Calculated properties

Compound & Symmetry & Case & Functional & Average nearest-neighbor outward relaxation at the defect site [angstrom] & Displacement d_max of the most displaced host atom [angstrom] \\
\hline
Mg2CdZnO4 & P3m1 & neutral Cd vacancy, 32-atom cell & PBEsol & 0.136 & 0.500 \\